DFT results

DFT (PBE) run on Cd1 Pb1 Te2 in I4/mcm, at 4.5 GPa finished: mean atomic volume = 27.9 Å3/atom
PET-OMAD-S (machine-learned potential) run on GaAl4Sb5 in R3m, +1.5% biaxial strain in the (0001) plane finished: mean atomic volume = 29.7 Å3/atom